{"formula": "Sc2N", "sg": "R-3m", "xc": "r2SCAN+rVV10", "average DOS within approximately ±0.2 eV of the Fermi level [states/eV per atom]": 0.762}
{"formula": "PdCo₃Ni₂", "sg": "#187", "case": "(112̄0) in-plane biaxial strain of -1.5%", "xc": "optB88-vdW", "average DOS within approximately ±0.2 eV of the Fermi level [states/eV per atom]": 1.107, "spin polarisation in the vicinity of the Fermi level [%]": -71.94, "maximum atom-resolved spin moment [μ_B]": 1.740}
{"formula": "Al₄Pt₃Co", "sg": "#146", "case": "under 3 GPa", "xc": "GGA-PBEsol", "average DOS within approximately ±0.2 eV of the Fermi level [states/eV per atom]": 0.596}
{"formula": "VIr2Zn", "sg": "P4/mmm", "case": "-2% biaxial strain in the (001) plane", "xc": "r2SCAN+rVV10", "average DOS within approximately ±0.2 eV of the Fermi level [states/eV per atom]": 0.736, "average Fermi velocity [10⁵ m/s]": 5.109}
{"formula": "Al₂Ni", "sg": "#225", "xc": "GW (G0W0@PBE)", "average DOS within approximately ±0.2 eV of the Fermi level [states/eV per atom]": 0.498, "average Fermi velocity [10⁵ m/s]": 7.591}
{"formula": "SnTaSe₂", "sg": "#187", "case": "uniaxial [11̄00] strain of -1.5%", "xc": "r2SCAN+SOC", "average DOS within approximately ±0.2 eV of the Fermi level [states/eV per atom]": 0.383, "average Fermi velocity [10⁵ m/s]": 5.364}
{"formula": "BaHfBi2", "sg": "R-3m", "case": "-2% biaxial strain in the (0001) plane", "xc": "GGA-PBEsol", "average DOS within approximately ±0.2 eV of the Fermi level [states/eV per atom]": 0.254, "average Fermi velocity [10⁵ m/s]": 6.291, "energy relative to the unstrained structure [meV atom⁻¹]": 5.340, "⟨σ∥⟩ (tension positive) [GPa]": -1.324}
{"formula": "VZrSi", "sg": "#129", "xc": "r2SCAN meta-GGA", "average DOS within approximately ±0.2 eV of the Fermi level [states/eV per atom]": 0.457}
{"formula": "SnCdTe₂", "sg": "#166", "xc": "DFT-LDA", "average DOS within approximately ±0.2 eV of the Fermi level [states/eV per atom]": 0.187}
{"formula": "V5Ru", "sg": "Cmmm", "case": "-0.75% biaxial strain in the (100) plane", "xc": "r2SCAN meta-GGA", "average DOS within approximately ±0.2 eV of the Fermi level [states/eV per atom]": 0.930, "energy relative to the unstrained structure [meV atom⁻¹]": 1.127, "⟨σ∥⟩ (tension positive) [GPa]": -2.106}
{"formula": "ZnCuHf₄N₂", "sg": "#187", "xc": "HISS+SOC", "remark": "doubtful: the k-mesh, or the interpolation on it, may be too coarse", "average DOS within approximately ±0.2 eV of the Fermi level [states/eV per atom]": 0.372}
{"formula": "WPdPt", "sg": "Cmcm", "case": "+1.2% biaxial strain in the (100) plane", "xc": "vdW-DF3-opt1", "average DOS within approximately ±0.2 eV of the Fermi level [states/eV per atom]": 0.639}
{"formula": "hcp iridium", "sg": "#194", "xc": "GGA-PBEsol", "average DOS within approximately ±0.2 eV of the Fermi level [states/eV per atom]": 1.156, "G_VRH [GPa]": 161.8, "Young's modulus E in the Hill approximation [GPa]": 426.2, "energy relative to fcc [meV atom⁻¹]": 81.44, "Poisson's ratio (Hill)": 0.317, "aggregate compressional wave velocity VP [km s⁻¹]": 5.171, "observed": "Ir (Fm-3m): shear modulus 209 GPa (polycrystal, 298 K), Young's modulus 510 GPa, longitudinal speed of sound 5285 m/s (polycrystal, 293 K); Ir (fcc, Fm-3m): Poisson's ratio 0.26 (293 K)"}
{"formula": "AuPtTi", "sg": "#129", "xc": "DFT-LDA", "average DOS within approximately ±0.2 eV of the Fermi level [states/eV per atom]": 0.428}
{"formula": "ZnCu₃W₂", "sg": "#123", "case": "same cell size and shape as W₂Ir₃Zn", "xc": "GGA-PBEsol", "average DOS within approximately ±0.2 eV of the Fermi level [states/eV per atom]": 0.435, "direction-averaged Drude plasma frequency [eV]": 5.517, "intraband plasma energy for polarisation parallel to the basal plane [eV]": 6.296, "Drude plasma frequency for light polarized along c [eV]": 3.466, "ρ0λ averaged over transport directions [10⁻¹⁶ Ω m²]": 10.64, "ρλ perpendicular to the c-axis [10⁻¹⁶ Ω m²]": 8.392}
{"formula": "MoTeS₄", "sg": "#10", "case": "(100) in-plane biaxial strain of +3%", "xc": "optB88-vdW", "average DOS within approximately ±0.2 eV of the Fermi level [states/eV per atom]": 0.319, "spin polarisation in the vicinity of the Fermi level [%]": 54.44, "maximum atom-resolved spin moment [μ_B]": 1.705}
{"formula": "InTeS", "sg": "#63", "case": "under 4.5 GPa", "xc": "DFT-LDA", "average DOS within approximately ±0.2 eV of the Fermi level [states/eV per atom]": 0.219}
{"formula": "Ni₄CdSc", "sg": "#216", "case": "uniaxial [001] strain of -1%", "xc": "HSE06 hybrid DFT", "average DOS within approximately ±0.2 eV of the Fermi level [states/eV per atom]": 0.443, "energy relative to the unstrained structure [meV atom⁻¹]": 0.535, "applied uniaxial stress (σ > 0 for tension) [GPa]": -1.335}
{"formula": "Cu2InAuSn2", "sg": "P-4m2", "xc": "BLYP", "average DOS within approximately ±0.2 eV of the Fermi level [states/eV per atom]": 0.413}
{"formula": "Ag₃Zr₂", "sg": "#129", "case": "(100) in-plane biaxial strain of -2%", "xc": "mBEEF", "average DOS within approximately ±0.2 eV of the Fermi level [states/eV per atom]": 0.546}
{"formula": "NbCaBa₂Se₆", "sg": "#12", "xc": "HSE12s", "average DOS within approximately ±0.2 eV of the Fermi level [states/eV per atom]": 0.278}
{"formula": "ordered WSi₀.₅Ge₁.₅", "sg": "#5", "xc": "DFT-LDA", "average DOS within approximately ±0.2 eV of the Fermi level [states/eV per atom]": 0.427}
{"formula": "Pt₃Nb", "sg": "#221", "case": "(001) in-plane biaxial strain of +1%", "xc": "BEEF-vdW", "average DOS within approximately ±0.2 eV of the Fermi level [states/eV per atom]": 1.462, "average Fermi velocity [10⁵ m/s]": 2.211, "energy relative to the unstrained structure [meV atom⁻¹]": 2.682, "⟨σ∥⟩ (tension positive) [GPa]": 2.624}
{"formula": "MgLaNi2P2", "sg": "P-3m1", "case": "-0.5% biaxial strain in the (11-20) plane", "xc": "DFT-LDA", "average DOS within approximately ±0.2 eV of the Fermi level [states/eV per atom]": 0.455, "energy relative to the unstrained structure [meV atom⁻¹]": 0.571, "⟨σ∥⟩ (tension positive) [GPa]": -1.213}
{"formula": "SnGe", "sg": "Pmma", "case": "at 2 GPa", "xc": "r2SCAN meta-GGA", "average DOS within approximately ±0.2 eV of the Fermi level [states/eV per atom]": 0.053}
{"formula": "AlWTi₂", "sg": "#225", "xc": "LDA (VWN)", "average DOS within approximately ±0.2 eV of the Fermi level [states/eV per atom]": 0.709, "average Fermi velocity [10⁵ m/s]": 3.104}
{"formula": "Ag₂FePd₃", "sg": "#123", "xc": "HSEsol", "average DOS within approximately ±0.2 eV of the Fermi level [states/eV per atom]": 0.315, "spin polarisation in the vicinity of the Fermi level [%]": -37.17, "maximum atom-resolved spin moment [μ_B]": 3.705}
{"formula": "RuSi₂", "sg": "#140", "xc": "TM", "average DOS within approximately ±0.2 eV of the Fermi level [states/eV per atom]": 0.426}
{"formula": "Sc₂AsTe", "sg": "#194", "case": "(0001) in-plane biaxial strain of -2%", "xc": "WC", "average DOS within approximately ±0.2 eV of the Fermi level [states/eV per atom]": 0.527}
{"formula": "Sr2ZnSi3", "sg": "Cm", "xc": "HSE03", "average DOS within approximately ±0.2 eV of the Fermi level [states/eV per atom]": 0.189}
{"formula": "MoNbN", "sg": "#157", "xc": "r2SCAN+rVV10", "average DOS within approximately ±0.2 eV of the Fermi level [states/eV per atom]": 0.580}
{"formula": "ZrGaInAl", "sg": "Pmmm", "xc": "HSE06 hybrid DFT", "average DOS within approximately ±0.2 eV of the Fermi level [states/eV per atom]": 0.436, "average Fermi velocity [10⁵ m/s]": 6.869}